- non-crystalline InGaZnO₄, H atom (of a hydroxyl; nearest O at 0.983 and 1.70 Å; its O has Zn at 1.96 Å (which has 4 O), Zn at 2.14 Å (5 O), Ga at 2.30 Å (6 O)) at interstitial H (charge +1; as a hydroxyl; nearest metals Ga at 2.5 Å, Zn at 2.5 Å, Zn at 2.7 Å, Ga at 2.8 Å and Ga at 3.0 Å): r2SCAN meta-GGA (remark: such values missed their lab check, which had only other elements; a learned potential made the glass; includes a lasting rearrangement of the glass) electric quadrupole coupling constant C_Q of the ²H nucleus 0.231 MHz, electric field gradient asymmetry parameter 0.02
- single-silanol-terminated (101) surface of α-cristobalite SiO₂ with a hydroxyl density of 4.9 nm⁻², etch step (*O)SiF3 + H2S(g) → *OH + SiF3(SH)(g) (H2S breaking the last Si-O back bond; once the site has reacted with 2 HF), simulation box with 1.63 nm² in-plane area: r²SCAN+rVV10 (remark: this method missed its lab check on barriers) E_act (adsorbed reactants → TS) 1.82 eV, barrier height relative to the separated reactants 1.34 eV, activation energy of the reverse reaction starting from the adsorbed products 1.09 eV
- Rh(C₂H₅)Cl₂ adsorbed on the Rh (111) facet: rev-vdW-DF2 q_Bader(ads) -0.45 e, Δφ on adsorption at 1.01 nm² per adsorbate -0.77 eV, upper end of the adsorbate's harmonic vibrational spectrum 3052 cm⁻¹
- NaCl-type AlN with Si on 6.25% of cation sites, compensated by 2.08% cation-site vacancies, fully relaxed Al₄₄Si₃N₄₈ supercell, one special quasi-random structure: DFT (PBEsol) (remark: the same calculation in r2SCAN+rVV10 missed its lab check) energy above the wurtzite phase 205.9 meV per formula unit
- Si–N scission reaction between F⁻ and a water-solvated silicon nitride cluster (Si(NHSiH₃)₂(NH₂)-NH₂), 3 extra explicit H2O, [etchant] = 1 M, associative pathway: DLPNO-CCSD(T)/CBS//B3LYP-D4 plus ωB97M-V/SMD solvation (remark: this method missed its lab check; ωB97M-V's Si-N barriers are far below those from measured etch rates) free energy of activation ΔG_act (25 °C, max. rise from reactants or any prior minimum) 65.6 kJ/mol, log10 of the Eyring rate constant per bond (s⁻¹) at 25 °C and 1 M etchant 1.3
- 0.25 ML O(hcp)/Ru(0001)-(2×2), Al atom (in C3H9AlN; bonded to N, and to O and 2 Ru of the surface) of reacted AlH3(NMe3) (split into C3H11AlN (on O and Ru) and H (on Ru)), surface coverage 0.99 nm⁻²: RPBE ΔSCF on r²SCAN+rVV10 geometries (remark: not checked against measurements; other products may be lower) core-level Al 2p3/2 binding-energy shift (relative to Al bonded to 3 H and N in gaseous AlH3(NMe3), after adding the adsorbate-free surface's work function) -0.44 eV
- 4H-SiC in P63mc, interstitial H, net spin 1 μB at charge 0 and 0 μB at charge -1, in a metastable form at charge -1: DD-r²SCAN + one-dimensional multiphonon theory with HSE06 coupling (remark: one charge is never the lowest (negative U); such values missed their lab check badly, and real capture can be far faster) direct multiphonon-emission cross section for conduction-band electron capture at 300 K, q = 0 4.8e-20 cm²
- Si₂V(101̄1) surface in P6₂22, outer planes as cut: V/VSi/Si/Si2 at depths of 0.0/0.6/1.1/1.7 Å: r²SCAN+rVV10//rev-vdW-DF2 (remark: not checked against measurements) surface formation energy (at mid-range chemical potentials) 3.09 J m⁻²
- aqueous Ge-Sn scission with HF₂⁻ as the etching species (GeH₂(OH)-SnH₃ cluster for GeSn), 1 M etchant, +3 explicit H2O, direct reaction, no adduct formed: PBE0-D3(BJ)/SMD//B3LYP-D4 (remark: this method missed its lab check) free energy of activation ΔG_act (25 °C, max. rise from reactants or any prior minimum) 108.6 kJ/mol, log10 of the Eyring rate constant per bond (s⁻¹) at 25 °C and 1 M etchant -6.2
- NH₂/NH-terminated amorphous Si₃N₄ (4.3 NH₂/nm², 4.3 NH/nm²), reaction N-H* + AlH3(NMe3) → N-AlH2(NMe3)* + H2 (AlH3(NMe3) = trihydrido(trimethylamine)aluminium), surface cell area 1.16 nm², p = 10 Pa: transition-state theory on HSE06-D3(BJ)//r²SCAN+rVV10 (remark: r2SCAN+rVV10 missed its lab check on sticking probabilities; its edge-sharing tetrahedra may be unusually reactive; one patch of a glass that a learned potential made; the slab has a lower form; with estimated vibrations) log10 of the rate constant from the adsorbed state in s⁻¹ at 250 °C 3.4
- SrTiO₃ (perovskite, 4 f.u. cell, 1 Ba in place of Sr), (001) film at +1% biaxial strain, space group Pmm2: r²SCAN+rVV10 (remark: not checked against measurements; for one orientation of the dopants) strain energy referenced to the fully relaxed, stress-free cell 7.3 meV per formula unit, average in-plane stress (tensile positive) 2.1 GPa
- bare NiSi(010), in the setting Pnma, whose b is the shortest axis, C atom (in C5H5; bonded to H and 2 C, and to Si of the surface) of reacted MgCp2 (split into C5H5Mg (on Ni) and C5H5 (on Ni and Si)), coverage 0.89 per nm²: r²SCAN ΔSCF on r²SCAN+rVV10 geometries (remark: its lab check passed, but had no case like this; the thin slab distorts; the surface is metastable, as it has a lower form; other products may be lower) C 1s BE (vs. E_F, one-point calibration to experiment) 284.33 eV
- baddeleyite (O₂Zr), (Al_Zr + Fᵢ) complex, charge -2, on the O site with 3 Zr at 2.05 to 2.16 Å, atom: F with 3 Zr at 2.16 to 2.45 Å, 7 O at 2.39 to 2.77 Å and 1 Al at 2.74 Å, part of the defect: HSE06 ΔSCF on r²SCAN geometries (remark: such values missed their lab check, which had only other elements) F 1s core-level shift with respect to F_O in the +1 charge state -1.88 eV
- zinc-blende GaAs in F-43m, interstitial Mo, charge 0: r2SCAN meta-GGA (remark: such values missed their lab check, which had only other elements; one k-point can split like atoms by about 0.3 eV) initial-state E_B(defective) − E_B(pristine) for Ga 2p, averaged over 4 atoms 2.6 Å from the defect center -0.26 eV, initial-state E_B(defective) − E_B(pristine) for Ga 2p, averaged over 5 atoms 4.7 Å from the defect center -0.01 eV
- non-crystalline Ga-Zn oxide of metal composition Ga:Zn = 2:1, H atom (neighbours Ga at 1.73 Å (which has 3 O), Zn at 1.83 Å (3 O), Ga at 2.13 Å (4 O); nearest O at 2.46 and 2.62 Å; H at 1.77 Å) at an O vacancy holding two H (charge +1; as two H on metals; the missing O was bonded to 2 Ga and 1 Zn; nearest metals Zn at 1.8 Å, Ga at 1.9 Å, Ga at 2.2 Å, Ga at 3.0 Å and Ga at 3.3 Å): LAK on r²SCAN geometries (remark: a learned potential made the glass; the structure isn't a minimum in HSE06; this form is never the stable one in HSE06) one-third of the trace of the ¹H hyperfine tensor 460 MHz, principal value of A(¹H) with the smallest magnitude 456 MHz, ¹H hyperfine coupling tensor principal component (intermediate in magnitude) 456 MHz, A_max(¹H) (hyperfine principal value of largest magnitude) 469 MHz
- gas-phase dissociative ionization e⁻ + SnH(OMe)2 → Sn(OMe)2⁺ (rearranged) + H + 2 e⁻: CCSD(T)//ωB97X-D3(BJ) (remark: not checked against measurements) thermochemical threshold at 0 K 9.31 eV
- A-La₂O₃, (V_La + V_O) complex, ground-state structure at each charge state q: HSE06 hybrid DFT (remark: the pair may not be bound; the supercell may bias an open shell's anisotropy; its two charges lie on unlike sites or axes; not checked against measurements) (-2/-3) charge transition level above the VBM at -1.5% hydrostatic volume change 5.089 eV, (-2/-3) charge transition level above the VBM at +1.5% hydrostatic volume change 4.883 eV, thermodynamic transition level ε(-2/-3) relative to the valence band maximum under -2% biaxial strain in the (001) plane 5.178 eV, thermodynamic transition level ε(-2/-3) relative to the valence band maximum under +2% biaxial strain in the (001) plane 4.702 eV, ε(-2/-3) − E_VBM for the lowest-energy orientation under [100] uniaxial stress at -1% strain 4.965 eV, ε(-2/-3) − E_VBM for the lowest-energy orientation under [100] uniaxial stress at +1% strain 4.927 eV
- InP(100)-(2×2), ending in P dimers with one H each, surface In atom (bonded to 4 P; 1.6 Å below the surface's top heavy atom; one of 8 alike): r²SCAN ΔSCF on r²SCAN+rVV10 geometries (remark: its lab check passed, but had no case like this) E_B(In 3d5/2) − E_B(substrate In 3d5/2) 0.09 eV, initial-state contribution to the substrate-referenced indium 3d5/2 binding-energy shift -0.01 eV, relaxation contribution to the In 3d5/2 chemical shift with respect to the substrate peak 0.10 eV
- Si dangling bond (back-bonded to two Ge and one O) near the HfO₂/SiO₂/Si₀.₇₅Ge₀.₂₅(001) interface with Si₀.₇₅Ge₀.₂₅ strained to Si, 0.4 Å into the Si0.75Ge0.25 from interface 4, the lower (001) face of Si0.75Ge0.25 against SiO2, total charge +1, reaction: Si-H → bare Si + H in a nearby bond: r2SCAN meta-GGA (remark: one path at one site in one model; the bonds that change differ from those named; the same calculation in HSE06 missed its lab check) energy of the transition state relative to the final state 1.08 eV
- pristine Mo(110), MoO2Cl2 adsorbed on a full inhibitor layer of ethanol (bound by EtOH → C2H5O* + ½ H2; 5.9 per nm²), less one molecule per cell,, 1.54 nm² of surface per supercell: r²SCAN+rVV10 (remark: the reference layer relaxed to a lower form) shortest Mo–Mo distance between the molecule and the surface 2.52 Å, d_min(O_molecule–Mo_surface) 2.00 Å, height of the precursor's Mo relative to the undisturbed layer's topmost non-H atom -1.9 Å, net molecular charge in the adsorbed state (Bader partitioning) -1.97 e
- non-crystalline In-Zn oxide of metal composition In:Zn = 2:1, In atom (bonded to 5 O; 2.07 Å from the defect) at an O vacancy (charge +2; the missing O was bonded to 3 In and 1 Zn; nearest metals In at 2.1 Å, In at 2.2 Å, Zn at 2.3 Å, In at 2.7 Å and Zn at 3.2 Å): r2SCAN meta-GGA (remark: such values missed their lab check, which had only other elements; a learned potential made the glass; includes a lasting rearrangement of the glass; the sign means little, as η is near 1) ¹¹⁵In quadrupolar coupling constant C_Q -325 MHz, electric field gradient asymmetry parameter 0.96
- diamond cubic Si in Fd-3m, Pd on Si's site, in its lowest form at each charge: HSE06 hybrid DFT (remark: the spin is unsure) trap level E_t − E_v (0/-) 0.90 eV, pressure coefficient of the (0/-1) transition level relative to the valence band maximum 1 meV/GPa, pressure coefficient of the (0/-1) transition level relative to the conduction band, as depth below the CBM -18 meV/GPa; vs experiment: Si (Fd-3m): defect level above the valence band 0.34 eV (for Pd, acceptor, deep level)
- gaseous In(CH2Ph)Cl2, name: (benzyl)dichloroindium: r²SCAN-D4//ωB97X-D3(BJ) (remark: not checked against measurements) first vertical ionization energy 8.47 eV, adiabatic ionization potential 8.06 eV, EA (vertical) 0.67 eV, EA_ad 2.00 eV, vertical electron detachment energy of the anion 2.81 eV
- gaseous RhF4, p = 10 Pa, p(N₂) = 100 Pa: unimolecular rate theory on CCSD(T)//PBE0-D3(BJ) (remark: the same calculation in ωB97M-V missed its lab check on main-group rates; a large T1 diagnostic; the program warned about an electronic state) log10 of the upper limit to the total single-step unimolecular decomposition rate in s⁻¹ at 100 °C -27.2, log10 of the upper limit to the total single-step unimolecular decomposition rate in s⁻¹ at 200 °C -18.5, log10 of the upper limit to the total single-step unimolecular decomposition rate in s⁻¹ at 300 °C -12.9, log10 of the upper limit to the total single-step unimolecular decomposition rate in s⁻¹ at 400 °C -9.1, temperature at which the upper bound on the total single-step unimolecular decomposition rate constant reaches 0.01 s⁻¹ 745 °C